Formula  Case  Method  Remark  Result
Sb substituting for Si at the coincidence interface of B20 CoSi(001) with Ta-terminated WC-type TaN(0001)  1 solute per 1.54 nm², 8:21 surface unit cell match, twist angle 0°, TaN strain -0.5% and -1.5%  RPBE  the same calculation in r2SCAN missed its lab check; an idealized interface, with no sites tried inside the TaN; the interface was relaxed in a higher electronic state; the host has moments that may be an artifact; the conductor would break within itself first  ΔW_sep per solute atom (Rice-Wang), solute on the CoSi fracture surface, negative for embrittlement -1.70 eV
interstitial O segregated to the tetragonal WSi2(110)/TiN(111) interface with N termination of the TiN  1 solute per 0.71 nm², 4:9 surface unit cell match, twist angle 0.2°, TiN strain 1.2% and 0.4%  RPBE  the same calculation in r2SCAN missed its lab check; an idealized interface, with no sites tried inside the TiN  ΔW_sep per solute atom (Rice-Wang), solute on the TiN fracture surface, negative for embrittlement 1.44 eV
F at the (11-21)[1-100] symmetric tilt grain boundary in hcp Ru  one solute atom per 0.84 nm²  PBEsol  only its sign in r2SCAN was checked against measurements  Δ(2γ_int) per solute atom in the Rice-Wang model, solute at its most stable site on either fracture surface (negative = embrittling) -4.75 eV
fcc Cu Σ9 (221)[1-10] symmetrical tilt grain boundary with Pb impurity  solute coverage of one atom per 0.77 nm²  RPBE  only its sign in r2SCAN was checked against measurements  ΔW_sep per solute atom (Rice-Wang), as-cleaved solute site, negative for embrittlement -1.49 eV
interfacial Cu in the Mo(110)/SiO2(0001) coincidence interface (crystalline SiO2, α-quartz structure, O-terminated)  1 solute per 1.19 nm², 17:6 surface unit cell match, twist angle 4.7°, SiO2 strain -0.9% and -4.3%  r2SCAN  this method missed its lab check; an idealized interface, with no sites tried inside the SiO2; the partner has distorted; the conductor would break within itself first; the fracture surfaces are metastable; the bare oxygen-rich face may have a lower form  Rice-Wang ΔW_sep per solute, solute retained on the cleaved Mo surface (< 0 embrittling) -1.03 eV; areal change in interface separation energy caused by the solute, solute left on the Mo surface -0.14 J/m^2
tungsten at the coincidence-lattice interface of molybdenum (110) with the tantalum-terminated (0001) face of WC-type TaN  1 solute per 1.05 nm², 15:14 surface unit cell match, twist angle 0.4°, TaN strain 1.4% and -0.7%  PBEsol  the same calculation in r2SCAN missed its lab check; an idealized interface, with no sites tried inside the TaN  ΔW_sep per solute atom (Rice-Wang), solute on the TaN fracture surface, negative for embrittlement 2.02 eV
C11b WSi2 (114)[1-10] symmetric tilt grain boundary containing interstitial H  solute coverage of one atom per 0.82 nm²  PBEsol  not checked against measurements  Δ(2γ_int) per solute atom in the Rice-Wang model, solute at its most stable site on either fracture surface (negative = embrittling) -0.79 eV
Cu at the coincidence interface of Ir(111) with N-terminated TiN(111)  one solute atom per 1.02 nm², matched at 16:13 surface cells, rotated by 13.9°, TiN strained by 0.8% and 0.8%  PBEsol  the same calculation in r2SCAN missed its lab check; an idealized interface, with no sites tried inside the TiN  Rice-Wang ΔW_sep per solute, solute retained on the cleaved Ir surface (< 0 embrittling) -1.01 eV
Co substituting for Ir at the Σ5 (310)[001] symmetric tilt grain boundary in CsCl-type IrAl  one solute atom per 0.85 nm²  r2SCAN  not checked against measurements  Δ(2γ_int) per solute atom in the Rice-Wang model, solute at its most stable site on either fracture surface (negative = embrittling) 0.13 eV; change in ideal work of separation per area, solute in its most stable free-surface site on either side 0.02 J/m^2; fracture-surface segregation energy, lowest over the sites of both surfaces, relative to substitutional solute in bulk IrAl (negative = attractive) 0.48 eV
Cu at the Al(111)/TiN(111) coincidence interface with Ti-terminated TiN  1 solute per 0.90 nm², 13:12 surface unit cell match, twist angle 16.1°, TiN strain -1.7% and -1.7%  r2SCAN  this method missed its lab check; an idealized interface, with no sites tried inside the TiN; the fracture surfaces are metastable; a lower, rearranged form isn't counted; the conductor would break within itself first  Rice-Wang ΔW_sep per solute, solute retained on the cleaved Al surface (< 0 embrittling) 0.13 eV; areal change in interface separation energy caused by the solute, solute left on the Al surface 0.02 J/m^2
S on an interfacial Si site (coincidence interface, Si-terminated CoSi2(111) / β-Si3N4(0001))  1 solute per 0.49 nm², 4:1 surface unit cell match, twist angle 0°, Si3N4 strain -1.2% and -1.2%  PBEsol  the same calculation in r2SCAN missed its lab check; an idealized interface, with no sites tried inside the Si3N4; the fracture surfaces are metastable  ΔW_sep per solute atom (Rice-Wang), solute on the CoSi2 fracture surface, negative for embrittlement -1.72 eV
Al_Si substitutional defect at the coincidence-site-lattice interface of Si-terminated CoSi2(111) and Ti(0001)  Γ = 1/0.86 atoms/nm², 7:12 interface supercell, twisted by 10.9°, Ti lattice strained -2.2% and -2.2%  r2SCAN  this method missed its lab check; an idealized interface, with no sites tried inside the Ti; the partner has distorted; the fracture surfaces are metastable; the host has moments that may be an artifact; the interface was relaxed in a higher electronic state; the conductor would break within itself first  ΔW_sep per solute atom (Rice-Wang), solute on the CoSi2 fracture surface, negative for embrittlement 0.31 eV; ΔW_sep (solute on the CoSi2 fracture surface) 0.06 J/m^2
interstitial F at the metastable form of the coincidence interface of Al-terminated θ-CuAl2(001) with Ta-terminated WC-type TaN(0001)  one solute atom per 1.08 nm², matched at 3:15 surface cells, rotated by 15°, TaN strained by 0.1% and -3.7%  r2SCAN  this method missed its lab check; an idealized interface, with no sites tried inside the TaN; the clean interface may be only metastable; the host has moments that may be an artifact; the conductor would break within itself first; the fracture surfaces are metastable  ΔW_sep per solute atom (Rice-Wang), solute on the CuAl2 fracture surface, negative for embrittlement -0.78 eV; ΔW_sep (solute on the CuAl2 fracture surface) -0.12 J/m^2
Co at the Ru(0001)/TiN(111) coincidence interface with N-terminated TiN  1 solute per 1.01 nm², 16:13 surface unit cell match, twist angle 13.9°, TiN strain 0.3% and 0.3%  r2SCAN  this method missed its lab check; an idealized interface, with no sites tried inside the TiN  ΔW_sep per solute atom (Rice-Wang), solute on the TiN fracture surface, negative for embrittlement -0.59 eV; ΔW_sep (solute on the TiN fracture surface) -0.09 J/m^2
P occupying an interfacial Si site in the coincidence-matched Si-terminated CoSi2(111)/N-terminated WC-type TaN(0001) heterostructure  1 solute per 0.86 nm², 7:12 surface unit cell match, twist angle 10.9°, TaN strain -2.2% and -2.2%  PBEsol  the same calculation in r2SCAN missed its lab check; an idealized interface, with no sites tried inside the TaN; a lower structure may exist; the clean interface may be only metastable; the conductor would break within itself first; the fracture surfaces are metastable  ΔW_sep per solute atom (Rice-Wang), solute on the CoSi2 fracture surface, negative for embrittlement -0.60 eV
Ti-doped Σ11 (113)[1-10] symmetric tilt grain boundary in fcc Ir  solute coverage of one atom per 0.86 nm²  RPBE  only its sign in r2SCAN was checked against measurements  Δ(2γ_int) per solute atom in the Rice-Wang model, solute at its most stable site on either fracture surface (negative = embrittling) -0.12 eV